Crystal; Theory; Remark; Migration barrier of the Ge_Cu–V_Cu complex in the [1-10] direction [eV]; Migration barrier of the Ge_Cu–V_Cu complex in the [11-2] direction [eV]
germanium diffusing along a symmetric Σ3 (111)[1-10] tilt boundary in FCC copper; RPBE; the same calculation in r2SCAN missed its lab check; 0.68; 0.68